Computed values

crystal, space group, system, functional, remark, result
BiS2, C2/m, -, PET-OMat-S (machine-learned potential), -, mean atomic volume 25 Å³ per atom
Mg₂HfPb, No. 123, -, HSE, -, bulk elastic modulus 68 GPa
Ru₃ZnSi₂, No. 123, under 12 GPa, r²SCAN, -, volumetric change -4.370 %
MnPd, No. 123, -, GGA-PBEsol, not the ground state, magnetic moment per atom 2.2 μ_B/atom